CH3C(CH2)CH2 on Mo(111) / rev-vdW-DF2 / shortest bond from adsorbate C to surface Mo: 2.20 Å / longest C-C bond length within the adsorbate: 1.51 Å